Simulation summary

HSE06 on r²SCAN+rVV10 geometries run on free-standing (001) slab of polar orthorhombic (Pca21) HfO2 with 4 cation layers, bare slab, polar direction along c, face labels follow the polarization of the bulk-truncated structure (remark: not checked against measurements) finished: polymorph energy of the bulk from which the slab was cut, measured from the monoclinic (P21/c) bulk = 72.4 meV per cation